When an O atom (neighbours Ga at 1.82 Å (which has 4 O), Ga at 1.83 Å (4 O), Zn at 2.11 Å (5 O); 2.65 Å from the defect) at an O vacancy (charge +2; the missing O was bonded to 3 Ga; nearest metals Ga at 2.3 Å, Ga at 2.3 Å, Ga at 2.6 Å, Ga at 2.8 Å and Ga at 3.5 Å) in amorphous GaZnO_x (Ga/Zn = 5/1) is calculated with LAK ΔSCF on r2SCAN geometries (remark: not checked against measurements; a learned potential made the glass; without the cell's charged background, about 0.2 eV higher per unit of positive charge), the core-level O 1s binding-energy shift (relative to its element's mean in the defect-free film) is -0.23 eV.
When an O atom (bonded to 1 H at 1.01 Å, 1 Ga at 1.97 Å and 2 In at 2.17 to 2.42 Å; bonded to the added H; 4.1 Å into the amorphous InGaZnO4 from the interface) at Sn on Ga's site with added H (charge +2; 3.1 Å into the amorphous InGaZnO4 from the interface) in a stack of amorphous SiO2 on amorphous InGaZnO4 is calculated with HSE06 ΔSCF (remark: atoms' shifts narrowly missed their lab check; one small model of the interface), the core-level O 1s binding-energy shift (relative to the mean line inside the amorphous InGaZnO4 without the defect) is 2.30 eV.
We ran HSE06 ΔSCF on r2SCAN geometries on a Sc-for-Hf substitution in monoclinic HfO2 in P2_1/c, #14 (charge -1, atom: O with 2 Hf at 2.02 to 2.10 Å and 1 Sc at 2.06 Å, 2.1 Å from the defect) (remark: such values missed their lab check) and found that its core-level O 1s binding-energy shift (relative to the same site in the perfect crystal) is -0.58 eV and its core-level O 1s binding-energy shift (relative to the mean over O's sites in the perfect crystal) is -0.84 eV.
When an O atom (bonded to 3 Si at 1.76 to 1.85 Å; 1.8 Å from the defect's centre; 4.3 Å into the amorphous SiO2 from the interface) at a Si dangling bond (backed by three O) (charge +1; 3.4 Å into the amorphous SiO2 from the interface) in a stack of SiO2/Si(001) is calculated with PBEsol ΔSCF on HSE06 geometries (remark: atoms' shifts narrowly missed their lab check; one small model of the interface; a final state kept from drawing electrons into an empty level), the core-level O 1s binding-energy shift (relative to the mean line inside the amorphous SiO2 without the defect) is 2.57 eV, the initial-state part of the O 1s shift (relative to the mean line inside the amorphous SiO2 without the defect) is 3.06 eV and the final-state (screening) part of the O 1s shift (relative to the mean line inside the amorphous SiO2 without the defect) is -0.49 eV.
We ran HSE06 ΔSCF on r2SCAN geometries on an O atom (of a hydroxyl; neighbours Zn at 2.00 Å (which has 4 O), Zn at 2.03 Å (4 O), Zn at 2.04 Å (4 O); H at 0.978 Å; 0.98 Å from the defect) at interstitial H (charge +1; as a hydroxyl; nearest metals Zn at 2.3 Å, Zn at 2.6 Å, Zn at 2.6 Å, Zn at 2.7 Å and Ga at 2.8 Å) in InGaZnO4 in the amorphous phase (remark: a learned potential made the glass; without the cell's charged background, about 0.2 eV higher per unit of positive charge) and found that its core-level O 1s binding-energy shift (relative to its element's mean in the defect-free film) is 0.94 eV.
We ran HSE06 ΔSCF on r2SCAN geometries on an O-for-N substitution complexed with a Zn-for-Ga substitution in GaN (charge 0, atom: O with 3 Ga at 1.96 to 1.98 Å and 1 Zn at 2.19 Å, part of the defect) (remark: such values missed their lab check) and found that its core-level O 1s binding-energy shift (relative to O on N's site at charge +1) is -0.76 eV.
We ran PBEsol ΔSCF on HSE06 geometries on an O atom (bonded to 2 Si at 1.61 to 1.64 Å with an angle of 128°; 1.7 Å into the amorphous SiO2 from the Si/SiO2 interface at the channel's lower face) in a stack of (001) silicon with Al2O3 over an interlayer of SiO2 (remark: atoms' shifts narrowly missed their lab check; one small model of the interface) and found that its core-level O 1s binding-energy shift (relative to the mean line inside the amorphous SiO2 on the channel's upper face) is -0.41 eV, its initial-state part of the O 1s shift (relative to the mean line inside the amorphous SiO2 on the channel's upper face) is -0.12 eV and its final-state (screening) part of the O 1s shift (relative to the mean line inside the amorphous SiO2 on the channel's upper face) is -0.29 eV.
We ran PBEsol ΔSCF on HSE06 geometries on an O atom (bonded to 2 Al at 1.92 to 1.96 Å and 2 Hf at 2.03 to 2.75 Å; 0.1 Å into the orthorhombic HfO2 from the interface) in a stack of o-HfO2(100)/a-Al2O3 heterostructure (remark: atoms' shifts narrowly missed their lab check; one small model of the interface) and found that its core-level O 1s binding-energy shift (relative to the mean line inside the orthorhombic HfO2) is 0.10 eV, its initial-state part of the O 1s shift (relative to the mean line inside the orthorhombic HfO2) is -0.22 eV and its final-state (screening) part of the O 1s shift (relative to the mean line inside the orthorhombic HfO2) is 0.32 eV.
We ran r2SCAN ΔSCF on an O atom (of a hydroxyl; neighbours In at 2.20 Å (which has 5 O), In at 2.21 Å (6 O), In at 2.38 Å (6 O); H at 1.009 Å; 1.01 Å from the defect) at interstitial H (charge +1; as a hydroxyl; nearest metals In at 2.6 Å, In at 2.6 Å, In at 2.8 Å, In at 2.9 Å and In at 3.1 Å) in amorphous indium gallium zinc oxide with an atomic ratio of In:Ga:Zn = 3:1:1 (remark: a learned potential made the glass; without the cell's charged background, about 0.2 eV higher per unit of positive charge) and found that its core-level O 1s binding-energy shift (relative to its element's mean in the defect-free film) is 1.54 eV.
We ran PBEsol ΔSCF on HSE06 geometries on an O atom (bonded to 2 Al at 1.73 to 1.76 Å with an angle of 115°; 3.3 Å from the defect's centre; 4.7 Å into the amorphous Al2O3 from the interface) at an O vacancy (charge 0; 5.2 Å into the amorphous Al2O3 from the interface) in a stack of amorphous ZrO2 on amorphous Al2O3 (remark: atoms' shifts narrowly missed their lab check; one small model of the interface; includes this model's interface dipole) and found that its core-level O 1s binding-energy shift (relative to the mean line inside the amorphous ZrO2 without the defect) is 0.28 eV, its initial-state part of the O 1s shift (relative to the mean line inside the amorphous ZrO2 without the defect) is -0.65 eV and its final-state (screening) part of the O 1s shift (relative to the mean line inside the amorphous ZrO2 without the defect) is 0.93 eV.
When an O atom (bonded to 3 Hf at 2.00 to 2.21 Å; 0.3 Å from the defect's centre; 4.3 Å into the amorphous HfO2 from the interface) at an O vacancy (charge +2; 4.4 Å into the amorphous HfO2 from the interface) in a stack of bilayer of a-HfO2 on top of a-In3GaZn2O8 is calculated with r2SCAN ΔSCF on HSE06 geometries (remark: atoms' shifts narrowly missed their lab check; one small model of the interface; includes a wider rearrangement of the stack; atoms move off their sites; the defect has rebonded away from its first site; includes this model's interface dipole), the core-level O 1s binding-energy shift (relative to the mean line inside the amorphous In3GaZn2O8 without the defect) is 0.36 eV.
When a B-for-Si substitution complexed with a Ge-for-Si substitution in low quartz (SiO2) (charge -1, atom: O with 1 B at 1.49 Å and 1 Ge at 1.71 Å, 1.5 Å from the defect) is calculated with r2SCAN ΔSCF (remark: such values missed their lab check), the core-level O 1s binding-energy shift (relative to the perfect crystal) is -2.15 eV, the initial-state part of the O 1s shift (relative to the perfect crystal) is -1.59 eV and the final-state (screening) part of the O 1s shift (relative to the perfect crystal) is -0.56 eV.
We ran LAK ΔSCF on r2SCAN geometries on an O atom (neighbours Ga at 1.98 Å (which has 6 O), In at 2.06 Å (5 O), In at 2.09 Å (5 O); 3.71 Å from the defect) at an O vacancy holding one H (charge +1; as H on metal; the missing O was bonded to 1 In, 1 Ga and 2 Zn; nearest metals Zn at 1.9 Å, Zn at 2.0 Å, Ga at 2.9 Å, Ga at 3.0 Å and In at 3.7 Å) in amorphous In-Ga-Zn oxide (In:Ga:Zn = 4:2:3) (remark: not checked against measurements; a learned potential made the glass; includes a lasting rearrangement of the glass; without the cell's charged background, about 0.2 eV higher per unit of positive charge) and found that its core-level O 1s binding-energy shift (relative to its element's mean in the defect-free film) is -0.24 eV.
We ran LAK ΔSCF on r2SCAN geometries on an O atom (bonded to 2 Al at 1.73 to 1.75 Å with an angle of 145°; 4.1 Å into the amorphous Al2O3 from the electrode's outer plane) in a stack of amorphous Al2O3 between TiN(001) electrodes with 5.2 more O per nm² (remark: atoms' shifts narrowly missed their lab check; one small model of the interface; the stack has a lower, rebuilt form; the shift's zero is unsure by a few tenths of an eV) and found that its core-level O 1s binding-energy shift (relative to the mean line 3 to 5.5 Å from the metal in the amorphous Al2O3) is -1.11 eV.
When an O atom (neighbours Ga at 1.87 Å (which has 3 O), In at 2.14 Å (6 O), In at 2.32 Å (5 O); 3.74 Å from the defect) at an O vacancy holding one H (charge -1; as H on metal; the missing O was bonded to 1 Ga and 2 Zn; nearest metals Zn at 2.0 Å, Zn at 2.0 Å, Ga at 2.1 Å, In at 2.6 Å and Ga at 3.3 Å) in amorphous indium gallium zinc oxide with an atomic ratio of In:Ga:Zn = 5:1:3 is calculated with HSE06 ΔSCF on r2SCAN geometries (remark: not checked against measurements; a learned potential made the glass; metals trap two of the electrons, and in HSE06 such forms are almost never as stable as charge +1; without the cell's charged background, about 0.2 eV higher per unit of positive charge), the core-level O 1s binding-energy shift (relative to its element's mean in the defect-free film) is -0.46 eV.
When an O atom (of a hydroxyl; neighbours In at 2.19 Å (which has 5 O), In at 2.24 Å (6 O), In at 2.32 Å (3 O); H at 1.008 Å; 1.01 Å from the defect) at interstitial H (charge -1; as a hydroxyl; nearest metals In at 2.4 Å, In at 2.6 Å, In at 2.6 Å, In at 2.9 Å and In at 3.0 Å) in amorphous InZnO_x (In/Zn = 5/1) is calculated with r2SCAN ΔSCF (remark: a learned potential made the glass; it may ionize in a larger cell; metals trap two of the electrons, and in HSE06 such forms are almost never as stable as charge +1; includes a lasting rearrangement of the glass; without the cell's charged background, about 0.2 eV higher per unit of positive charge), the core-level O 1s binding-energy shift (relative to its element's mean in the defect-free film) is 1.40 eV.
We ran LAK ΔSCF on r2SCAN geometries on an O atom (neighbours Ga at 1.82 Å (which has 4 O), Zn at 1.94 Å (4 O), Zn at 2.02 Å (4 O); 2.57 Å from the defect) at interstitial H (charge -1; as H on metal; nearest metals Zn at 1.6 Å, Zn at 1.8 Å, In at 2.9 Å, Zn at 3.0 Å and In at 3.3 Å) in amorphous indium gallium zinc oxide with an atomic ratio of In:Ga:Zn = 1:1:4 (remark: not checked against measurements; a learned potential made the glass; usually not the lowest form at this charge; without the cell's charged background, about 0.2 eV higher per unit of positive charge) and found that its core-level O 1s binding-energy shift (relative to its element's mean in the defect-free film) is -0.48 eV.
We ran r2SCAN ΔSCF on an O atom (bonded to 2 Al at 1.72 to 1.74 Å with an angle of 123°; 4.3 Å into the amorphous Al2O3 from the electrode's outer plane) in a stack of TaN(001)/amorphous Al2O3/TaN(001) with an excess of 4.8 O atoms nm⁻² (remark: atoms' shifts narrowly missed their lab check; one small model of the interface; the stack has a lower, rebuilt form; the shift's zero is unsure by a few tenths of an eV) and found that its core-level O 1s binding-energy shift (relative to the mean line 3 to 5.5 Å from the metal in the amorphous Al2O3) is -1.25 eV.
When an O atom (bonded to H and C; donating an H bond to O) of intact adsorbed acetylacetone (enol) on pristine Co(0001) (1.19 nm⁻² coverage) is calculated with PBEsol ΔSCF on r2SCAN+rVV10 geometries (remark: not checked against measurements), the core-level O 1s binding-energy shift (relative to O bonded to H and C in gaseous Hacac, after adding the adsorbate-free surface's work function) is -1.34 eV.
We ran HSE06 ΔSCF on r2SCAN geometries on the O atom (of those within 4 Å) whose 1s level changes most at an O vacancy holding one H (charge +1) in amorphous In-Zn oxide (In:Zn = 1:3) (remark: not checked against measurements; a learned potential made the glass; without the cell's charged background, about 0.2 eV higher per unit of positive charge; some sites aren't minima in HSE06; some sites include a lasting rearrangement of the glass) and found that its core-level O 1s binding-energy shift (relative to its element's mean in the defect-free film, mean over 12 sites) is 0.17 eV, its core-level O 1s binding-energy shift (relative to its element's mean in the defect-free film, lowest of 12 sites) is -0.50 eV and its core-level O 1s binding-energy shift (relative to its element's mean in the defect-free film, highest of 12 sites) is 0.59 eV.
When a hydroxyl's O at interstitial H (charge +1) in amorphous indium gallium zinc oxide with an atomic ratio of In:Ga:Zn = 10:1:1 is calculated with LAK ΔSCF on r2SCAN geometries (remark: a learned potential made the glass; without the cell's charged background, about 0.2 eV higher per unit of positive charge; some sites aren't minima in HSE06; some sites include a lasting rearrangement of the glass), the core-level O 1s binding-energy shift (relative to its element's mean in the defect-free film, mean over 15 sites) is 1.74 eV, the core-level O 1s binding-energy shift (relative to its element's mean in the defect-free film, lowest of 15 sites) is 0.88 eV, the core-level O 1s binding-energy shift (relative to its element's mean in the defect-free film, highest of 15 sites) is 2.48 eV, the core-level O 1s binding-energy shift (relative to its element's mean in the defect-free film, mean over the 4 sites where it's bonded to 2 In) is 1.62 eV, the core-level O 1s binding-energy shift (relative to its element's mean in the defect-free film, mean over the 4 sites where it's bonded to 2 In and 1 Zn) is 1.81 eV and the core-level O 1s binding-energy shift (relative to its element's mean in the defect-free film, mean over the 7 sites where it's bonded to 3 In) is 1.76 eV.
We ran r2SCAN ΔSCF on HSE06 geometries on an O atom (bonded to 3 Al at 1.78 to 1.84 Å; 2.4 Å from the defect's centre; 5.3 Å into the amorphous Al2O3 from the interface) at an O vacancy (charge 0; 5.1 Å into the amorphous Al2O3 from the interface) in a stack of bilayer of a-Al2O3 on top of a-InGaZnO4 (remark: atoms' shifts narrowly missed their lab check; one small model of the interface; the band offset between the layers probably has the wrong sign) and found that its core-level O 1s binding-energy shift (relative to the mean line inside the amorphous InGaZnO4 without the defect) is 0.60 eV.
When an O atom (bonded to 1 H at 0.96 Å and 1 Si at 1.61 Å with an angle of 123°; 5.7 Å into the amorphous SiO2 from the interface) in a stack of SiO2/strained-Si0.75Ge0.25(110) (in-plane lattice constant of Si) is calculated with PBEsol ΔSCF on HSE06 geometries (remark: atoms' shifts narrowly missed their lab check; one small model of the interface), the core-level O 1s binding-energy shift (relative to the mean line inside the amorphous SiO2) is 0.25 eV, the initial-state part of the O 1s shift (relative to the mean line inside the amorphous SiO2) is -0.26 eV and the final-state (screening) part of the O 1s shift (relative to the mean line inside the amorphous SiO2) is 0.51 eV.
We ran HSE06 ΔSCF on an O atom (bonded to 1 Si at 1.62 Å and 1 Hf at 1.97 Å with an angle of 129°; 1.0 Å into the amorphous HfO2 from the SiO2/HfO2 interface nearest the channel's lower face) in a stack of HfO2 on Si(001) with a nitrided SiO2 interfacial layer (remark: atoms' shifts narrowly missed their lab check; one small model of the interface; includes this model's interface dipole) and found that its core-level O 1s binding-energy shift (relative to the mean line inside the amorphous SiO2 on the channel's upper face) is -0.74 eV.